Computed values

[r2SCAN+rVV10] bare Ru(0001) surface, reaction Ru(cymene)(chd) → C16H21Ru* + H* (by C-H scission; Ru(cymene)(chd) = (1,3-cyclohexadiene)(p-cymene)ruthenium) at a full inhibitor layer of acetic acid (bound by AcOH → C2H3O2* + ½ H2; 7.6 per nm²), less one molecule per cell,, A = 1.57 nm² per cell (remark: not checked against measurements): transition-state energy (relative to the separated reactants) = 0.99 eV, activation barrier (from the adsorbed state) = 1.57 eV, shift of the transition-state energy by the inhibitor (inhibited less uninhibited surface, each at its best site) = 3.36 eV, reaction energy (from the separated reactants to the adsorbed products) = 0.44 eV
[optB88-vdW//r2SCAN+rVV10] hydroxylated m-ZrO2(-111), bridging OH coverage 4.5 nm⁻², reaction O-[C3H9Si]* + MoO2Cl2 → O-MoO2Cl* + [C3H9Si]Cl at a full inhibitor layer of (dimethylamino)trimethylsilane (bound by SiMe3(NMe2) + H* → SiC3H9* + C2H7N; 3.0 per nm²), A = 1.33 nm² per cell (remark: not checked against measurements; the top may be a constrained point on the way into the layer): transition-state energy (relative to the separated reactants) = 0.65 eV
[r2SCAN+rVV10] amorphous SiO2 with 4.1 OH per 100 Å² of surface, reaction [C2H3O2]* + CoCp2 → C5H5* + [C2H3O2]Co(C5H5) (CoCp2 = bis(cyclopentadienyl)cobalt) at a full inhibitor layer of acetic acid (bound by AcOH + OH* → C2H3O2* + H2O; 3.4 per nm²), less one molecule per cell,, A = 1.45 nm² per cell (remark: not checked against measurements; a higher saddle may lie on the way; from a constrained structure, not a true saddle; one patch of a glass that a learned potential made; the slab has a lower form): transition-state energy (relative to the separated reactants) = 1.55 eV, activation barrier (from the adsorbed state) = 2.16 eV
[HSE06-D3(BJ)//r2SCAN+rVV10] dimerized Si(100)-(2×1) surface saturated with one H atom per dimer atom, reaction Si-H* + Mo(NMe2)4 → Si-Mo(NMe2)3* + HNMe2 (Mo(NMe2)4 = tetrakis(dimethylamido)molybdenum), A = 1.18 nm² per cell (remark: r2SCAN+rVV10 missed its lab check on barriers; a higher saddle may lie on the way): transition-state energy (relative to the separated reactants) = -0.18 eV